detailed balance with unit sticking on optB88-vdW//rev-vdW-DF2 run on AlCl₃ adsorbed on the Al/Ru termination of RuAl(110) (remark: the same calculation in rev-vdW-DF2 missed its lab check on binding energies) finished: log10(k_des/s⁻¹) at 200 °C = -7.1, log10(k_des/s⁻¹) at 300 °C = -3.1, log10(k_des/s⁻¹) at 400 °C = -0.3
detailed balance with unit sticking on optB88-vdW//rev-vdW-DF2 run on BH2Cl adsorbed on Rh(100) (remark: the same calculation in rev-vdW-DF2 missed its lab check on binding energies; some starts fell apart, so it may be short-lived) finished: log10(k_des/s⁻¹) at 200 °C = -5.0, log10(k_des/s⁻¹) at 300 °C = -1.2, log10(k_des/s⁻¹) at 400 °C = 1.4
detailed balance with unit sticking on r2SCAN+rVV10//rev-vdW-DF2 run on cyclo[CH2CH2CH2CH2CH2] adsorbed on Ir(100) (remark: the same calculation in rev-vdW-DF2 missed its lab check on binding energies) finished: log10(k_des/s⁻¹) at 200 °C = 6.9, log10(k_des/s⁻¹) at 300 °C = 8.5, log10(k_des/s⁻¹) at 400 °C = 9.6
detailed balance with unit sticking on optB88-vdW//rev-vdW-DF2 run on N,N'-dimethylacetamidinate complex Al(Me-amd)(CH₃)₂ adsorbed on the Al-terminated (10-11) surface of Ni₂Al₃, Me-amd: N,N'-dimethylacetamidinate (remark: the same calculation in rev-vdW-DF2 missed its lab check on binding energies) finished: log10(k_des/s⁻¹) at 200 °C = -3.9, log10(k_des/s⁻¹) at 300 °C = 0.5, log10(k_des/s⁻¹) at 400 °C = 3.6
detailed balance with unit sticking on RPBE//rev-vdW-DF2 run on CH₃NCH₂ adsorbate on NiAl(100), Al-terminated (remark: the same calculation in rev-vdW-DF2 missed its lab check on binding energies) finished: log10(k_des/s⁻¹) at 200 °C = -0.9, log10(k_des/s⁻¹) at 300 °C = 2.4, log10(k_des/s⁻¹) at 400 °C = 4.7
detailed balance with unit sticking on rev-vdW-DF2 run on Al(Me-amd)(CH₃)₂ adsorbed on the (0001) surface of Ru, Me-amd: N,N'-dimethylacetamidinate (remark: this method missed its lab check on binding energies; a bond is so stretched that an adsorbate may be little more than its pieces; some starts fell apart, so it may be short-lived) finished: log10(k_des/s⁻¹) at 300 °C = -1.9, log10(k_des/s⁻¹) at 400 °C = 1.5
detailed balance with unit sticking on optB88-vdW//rev-vdW-DF2 run on HN(CH₃)₂(ads) on Pt(111) (remark: the same calculation in rev-vdW-DF2 missed its lab check on binding energies) finished: log10(k_des/s⁻¹) at 200 °C = 1.9, log10(k_des/s⁻¹) at 300 °C = 4.5, log10(k_des/s⁻¹) at 400 °C = 6.3
detailed balance with unit sticking on RPBE//rev-vdW-DF2 run on SiI₃OCH₃/HfSi(210) (Si termination, lattice parameters b < c < a) (remark: the same calculation in rev-vdW-DF2 missed its lab check on binding energies; an adsorbate has partly split; some starts fell apart, so it may be short-lived) finished: log10(k_des/s⁻¹) at 200 °C = 4.6, log10(k_des/s⁻¹) at 300 °C = 6.7, log10(k_des/s⁻¹) at 400 °C = 8.1
detailed balance with unit sticking on rev-vdW-DF2 run on Al(CH3CH(CH2)CH3)2(MeCp) adsorbed on Al-terminated D023-ZrAl3(110) (remark: this method missed its lab check on binding energies) finished: log10(k_des/s⁻¹) at 200 °C = 5.7, log10(k_des/s⁻¹) at 300 °C = 8.1, log10(k_des/s⁻¹) at 400 °C = 9.7
detailed balance with unit sticking on RPBE//rev-vdW-DF2 run on CH₃NCH₂ adsorbate on Al/Cu-terminated θ-phase CuAl₂(101) (remark: the same calculation in rev-vdW-DF2 missed its lab check on binding energies) finished: log10(k_des/s⁻¹) at 200 °C = 11.4, log10(k_des/s⁻¹) at 300 °C = 12.5, log10(k_des/s⁻¹) at 400 °C = 13.3
detailed balance with unit sticking on r2SCAN+rVV10//rev-vdW-DF2 run on AlH2(iPr-amd) adsorbed on Co(0001), iPr-amd: N,N'-diisopropylacetamidinate (remark: the same calculation in rev-vdW-DF2 missed its lab check on binding energies) finished: log10(k_des/s⁻¹) at 300 °C = -1.0, log10(k_des/s⁻¹) at 400 °C = 2.0
detailed balance with unit sticking on RPBE//rev-vdW-DF2 run on adsorbed AlClI₂ on the Al/Cu-terminated (001) facet of the η2 phase of CuAl (lattice parameters a > c > b) (remark: the same calculation in rev-vdW-DF2 missed its lab check on binding energies) finished: log10(k_des/s⁻¹) at 200 °C = 2.6, log10(k_des/s⁻¹) at 300 °C = 5.1, log10(k_des/s⁻¹) at 400 °C = 6.8
detailed balance with unit sticking on rev-vdW-DF2 run on Co(EtCp)2 adsorbed on Co/Si-terminated CoSi2(110) (remark: this method missed its lab check on binding energies) finished: log10(k_des/s⁻¹) at 200 °C = 1.6, log10(k_des/s⁻¹) at 300 °C = 4.6, log10(k_des/s⁻¹) at 400 °C = 6.7
detailed balance with unit sticking on optB88-vdW//rev-vdW-DF2 run on Ru(Me-amd)2(CO)2 adsorbed on Ru/Si-terminated CsCl-type RuSi(110), Me-amd: N,N'-dimethylacetamidinate (remark: the same calculation in rev-vdW-DF2 missed its lab check on binding energies) finished: log10(k_des/s⁻¹) at 300 °C = 10.5, log10(k_des/s⁻¹) at 400 °C = 12.2